Computed values

When Br⁻ formation from gaseous LuBr3 by electron-induced ion-pair dissociation, leaving LuBr2⁺ is calculated with ωB97M-V//ωB97X-D3(BJ) (remark: not checked against measurements), the reaction threshold energy from thermochemistry at 0 K is 8.17 eV.
When the aqueous half-reaction [RuOF3(OH)(H2O)] + 2 H⁺ + 2 e⁻ ⇌ [RuF3(OH)(H2O)2] is calculated with ωB97M-V/C-PCM//B3LYP-D4 with no outer waters (remark: the same calculation in ωB97M-V/SMD missed its lab check), the standard electrode potential relative to the standard hydrogen electrode (SHE) is 1.75 V.
We ran PBE0-D3(BJ)/SMD//B3LYP-D4 with no outer waters on the aqueous conversion of [Sr(C5H7O2)(H2O)6]⁺ (dodecahedral, singlet, ligand bound by 2 carbonyl O) to [Sr(C5H7O2)(H2O)5]⁺ (pentagonal bipyramidal, singlet, ligand bound by 2 carbonyl O) (balanced by liquid water; ligand, in any protonation state: acetylacetonate) (remark: not checked against measurements) and found that its ΔG°(25 °C) is 3.1 kJ mol⁻¹.
We ran r2SCAN ΔSCF on a Zn atom (neighbours O at 1.99, 2.00 and 2.03 Å; H at 1.73 Å; nearest metal Zn at 2.73 Å; 1.73 Å from the defect) at an O vacancy holding one H (charge +1; as H on metal; the missing O was bonded to 1 In, 1 Ga and 1 Zn; nearest metals In at 2.1 Å, Zn at 2.4 Å, Ga at 3.3 Å, In at 3.5 Å and Zn at 3.7 Å) in a-InGaZnO4 at a low density of 5.24 g/cm³ (remark: not checked against measurements; a learned potential made the glass; includes a lasting rearrangement of the glass; without the cell's charged background, about 0.2 eV higher per unit of positive charge) and found that its Zn 2p chemical shift in binding energy, referenced to the average of all Zn sites in the defect-free film is 0.28 eV.
When Li migration by the interstitial mechanism in alpha-quartz SiO2 (space group P3221) (path: the lowest for long-range travel along one line, charge +1) is calculated with HSE (remark: not checked against measurements), the activation barrier for hopping is 0.15 eV, the pressure derivative of the migration barrier, dE_m/dP is -1.2 Å³, the dE_m/dε for in-plane biaxial strain, (001) plane (ε > 0 in tension) is -2 meV/%, the minimum strain derivative of the migration barrier over orientations, uniaxial stress along [100] (tensile strain positive) is -6 meV/% and the highest change in migration barrier per unit tensile strain over all orientations, uniaxial stress along [100] is 10 meV/%.
When the reaction CH3CH2C(O)CCHCCHCH* → CH3CH2C(O)CCHC* + C2H2* on Mo(110) is calculated with r2SCAN+rVV10//rev-vdW-DF2 (remark: the same calculation in rev-vdW-DF2 missed its lab check; the barrier may be too low, as DFT didn't follow the whole path), the activation energy from the adsorbed reactant is 0.61 eV.
When the etch step (*Ge)(*GeH)(*Si)SiH + H2O(g) → (*Ge)(*GeH)(*Si)Si(OH) + H2(g) (H2O replacing H) on H-terminated Si0.5Ge0.5(100)-(2×1) surface with one H per dimer atom (initial bond lengths at one Si site: Si–H 1.49 Å, Si–Si 2.36 Å, Si–Ge 2.40 and 2.45 Å, cell area 1.22 nm²) is calculated with r2SCAN+rVV10 (remark: one random arrangement of the alloy), the equilibrium length of the newly formed Si-O bond in the optimized product structure is 1.66 angstrom.
We ran harmonic transition-state theory on RPBE//rev-vdW-DF2 on the reaction Ru(PhEt)(chd)* → Ru(cyclo[CH2CHCHCHCHCH])(PhEt)* + H* on Ru(10-15) (PhEt: ethylbenzene, chd: 1,3-cyclohexadiene) and found that its log₁₀(k_−1/s⁻¹), reverse step, per site with θ = 1 for each reacting adsorbate, T = 300 °C is 9.1 and its log10 of the reaction probability per incident gas molecule at 300 °C is 0.0.
We ran r2SCAN+rVV10 on SiMe3Cl adsorbed on bare wurtzite ZnO(10-10) (coverage 0.75 per nm², reacted: split into SiC3H9 (on O) and Cl (on Zn), 1 Si-Cl bond opened) (remark: not checked against measurements; other products may be lower) and found that its reactive chemisorption energy, gas-phase reference (negative = exothermic) is -2.33 eV.
We ran PBEsol ΔSCF on r2SCAN+rVV10 geometries on a surface Ru atom (bonded to 6 Al and 4 Ru, and to Ti of the adsorbate; 0.1 Å below the adsorbate-free surface's top heavy atom) beside intact adsorbed Ti(OMe)4 on bare RuAl(110) (coverage 1.00 per nm²) (remark: its lab check passed, but had no case like this; its calibration, in a metal, may not carry over) and found that its Ru 3d5/2 core-level binding energy relative to E_F (calibrated against one experimental peak) is 278.81 eV.
We ran transition-state theory on optB88-vdW//r2SCAN+rVV10 on the reaction [C6H6N]* + Hf(OtBu)4 → OtBu* + [C6H6N]Hf(OtBu)3 (Hf(OtBu)4 = tetrakis(tert-butoxo)hafnium) at a full inhibitor layer of aniline (bound by aniline + OH* → C6H6N* + H2O; 4.2 per nm²), less one molecule per cell, on amorphous HfO2 with 6.7×10¹⁴ OH/cm² (supercell area 1.19 nm², p_gas = 10 Pa) (remark: not checked against measurements; an unconfirmed saddle; crowded by its periodic images; one patch of a glass that a learned potential made; with estimated vibrations) and found that its lg(r_net / s⁻¹) per site, competing pathways excluded, T = 150 °C is -11.5, its lg(r_net / s⁻¹) per site, competing pathways excluded, T = 250 °C is -10.3 and its lg(r_net / s⁻¹) per site, competing pathways excluded, T = 350 °C is -9.6.
We ran LAK on r2SCAN geometries on a Ga atom (bonded to 4 O; 3.00 Å from the defect) at an O vacancy holding one H (charge +1; as H on metal; the missing O was bonded to 4 Zn; nearest metals Zn at 1.8 Å, Zn at 2.0 Å, Zn at 2.5 Å, Zn at 3.0 Å and Ga at 3.0 Å) in amorphous oxide of Ga and Zn in the atomic ratio 1:2 (remark: such values missed their lab check; a learned potential made the glass) and found that its ⁷¹Ga QCC (C_Q) is -14.4 MHz.
When an O atom (bonded to 1 Ga and 3 Zn; 3.04 Å from the defect) at interstitial H (charge -1; as a hydroxyl; nearest metals Zn at 2.5 Å, Zn at 2.5 Å, Zn at 2.6 Å, Ga at 2.7 Å and In at 2.8 Å) in amorphous In-Ga-Zn oxide (In:Ga:Zn = 1:1:2) is calculated with r²SCAN (remark: not checked against measurements; a learned potential made the glass; metals trap two of the electrons, and in HSE06 such forms are almost never as stable as charge +1; includes a lasting rearrangement of the glass; without the cell's charged background, about 0.2 eV higher per unit of positive charge; with the core hole its sign may differ), the initial-state oxygen 1s core-electron binding energy minus its mean value in the film without defects is -0.05 eV and the defect-induced initial-state shift in the O 1s binding energy of the same atom is 0.04 eV.
When P trapped at a vacancy of Si in NiSi (space group Pnma) (P next to 6 Ni and 2 Si, including the vacancy's formation, P taken from PH3 with release of H2, removed Si referred to the pure element) is calculated with PBEsol on rescaled r2SCAN geometries (remark: not checked against measurements), the E_sol (no ZPE) is 0.12 eV and the impurity solution energy after r2SCAN zero-point correction is -0.05 eV.
When an unsupported (-111) nanosheet comprising 6 cationic layers of m-Hf0.5Zr0.5O2 (P21/c) (Hf and Zr in alternate planes, bare, doped with 1 Ge for Hf per 44 Å² cell, dopants in the second cation layer) is calculated with r2SCAN on r2SCAN+rVV10 geometries (remark: not checked against measurements), the Ge doping energy ΔE with uptake of GeO2 (rutile) and release of HfO2 (monoclinic) is 1.103 eV per Ge and the vacuum-level offset of the doped film minus that of the undoped film (dopant-side face relative to the opposite face) is -0.09 eV.
We ran r²SCAN on a vacancy of As in zinc-blende GaAs (space group F-43m) (net spin 0 μB at charge +3 and 1 μB at charge +2) (remark: one charge is never the lowest (negative U); one charge would lose its carrier to a band; such values missed their lab check) and found that its emission linewidth at 0 K for electron capture by the +3 charge state is 0.13 eV.
When a neutral Ga atom on Al's site in clean (11-20) AlN (calculated in a cell of 1.07 square nanometers) is calculated with HSE06-D3(BJ)//r2SCAN+rVV10 (remark: its k-points omit Γ, so the gap may be too wide), the calculated gap of the thin slab with its surface states (with Ga in the third atomic layer) is 4.79 eV, the highest occupied level of the slab (with Ga in the third atomic layer, relative to vacuum) is -6.62 eV, the lowest unoccupied level of the slab (with Ga in the third atomic layer, relative to vacuum) is -1.83 eV, the calculated gap of the thin slab with its surface states (with Ga in the fourth atomic layer) is 4.75 eV, the highest occupied level of the slab (with Ga in the fourth atomic layer, relative to vacuum) is -6.59 eV and the lowest unoccupied level of the slab (with Ga in the fourth atomic layer, relative to vacuum) is -1.83 eV.
We ran HSE06 on r2SCAN geometries on a Ga atom (bonded to 5 O at 1.89 to 2.14 Å) in amorphous oxide of In and Ga in the atomic ratio 1:5 (pristine structure from quench run 2) (remark: such values missed their lab check; a learned potential made the glass) and found that its ⁷¹Ga QCC (C_Q) is -21.2 MHz.
We ran scalar-relativistic r2SCAN on a pair of neutral P and Zn atoms in vacuum (lowest potential curve found, separated-atom asymptote set to zero) (remark: not checked against measurements) and found that its interatomic potential energy U(r) at r = 0.5 Å is 876.0 eV, its interatomic potential energy U(r) at r = 0.6 Å is 504.1 eV, its interatomic potential energy U(r) at r = 0.7 Å is 283.4 eV, its interatomic potential energy U(r) at r = 0.8 Å is 163.6 eV, its interatomic potential energy U(r) at r = 0.9 Å is 99.14 eV and its interatomic potential energy U(r) at r = 1 Å is 62.86 eV.
We ran r2SCAN+rVV10 on t-phase HfO2 (P42/nmc) with 3.12% Mg (cation-site basis) and 1.56% compensating O vacancies (O-site basis) (coherent with the (001) plane of the polar phase at 0% biaxial strain, in its own most stable orientation, one SQS supercell (Hf31MgO63)) (remark: the tetragonal cell is distorted, and is tetragonal only on average; the atoms moved further after the cell was relaxed, which leaves some stress) and found that its volume per cation site is 33.16 Å³ and its σ_∥ (mean in-plane stress, tensile positive) is 0.2 GPa.
We ran r2SCAN+rVV10 on adsorbed HF on a bare β-Si3N4 (0001) surface (coverage 0.67 per nm², reacted: split into F (on Si) and H (on N), 1 F-H bond opened) (remark: the surface is metastable, as it has a lower form) and found that its nonlocal correlation contribution to the adsorption energy (dispersion) is -0.08 eV.
When a Zn atom (bonded to 3 O; to 4 O without the defect; 2.65 Å from the defect) at an O vacancy (charge +2; the missing O was bonded to 4 Zn; nearest metals Zn at 2.1 Å, Zn at 2.5 Å, Zn at 2.6 Å, Zn at 2.7 Å and Zn at 3.7 Å) in amorphous oxide of In and Zn in the atomic ratio 1:5 is calculated with r²SCAN (remark: not checked against measurements; a learned potential made the glass; includes a lasting rearrangement of the glass; without the cell's charged background, about 0.2 eV higher per unit of positive charge; with the core hole its sign may differ), the initial-state zinc 1s core-electron binding energy minus its mean value in the film without defects is 1.25 eV and the defect-induced initial-state shift in the Zn 1s binding energy of the same atom is 0.82 eV.
We ran r2SCAN+rVV10 on interstitial Co inside the layer in free-standing monolayer 1T-PtSe2 (remark: depends on the cell's size; not checked against measurements) and found that its binding energy of the free neutral atom to the sheet (positive if bound) is 3.08 eV.
When an adlayer of CHC on Mo/N-terminated β-Mo2N(001) (1.08 nm² cell) is calculated with rev-vdW-DF2 (remark: not checked against measurements; the surface itself rearranges; the program warned about an electronic state), the E_f per adsorbate at 11.1 nm⁻² (average, referenced to CH4(g) and H2(g)) is 3.34 eV and the E_f per adsorbate at 12.0 nm⁻² (average, referenced to CH4(g) and H2(g)) is 3.44 eV.